DFT results

At the DFT-r2SCAN level, the (11-20) face of hexagonal Hf4SeS3 (P-6m2) shows a surface formation energy of 1.8 J/m2.